| Compound | Space group | Method | Formation energy per atom [eV/atom] |
|---|---|---|---|
| intermetallic ZrMn3In6 | #6 | PET-OMat-S (machine-learned potential) | 0.09 |
| Ti2TaGe2 | P4/mbm | PET-OMAD-S (machine-learned potential) | -0.68 |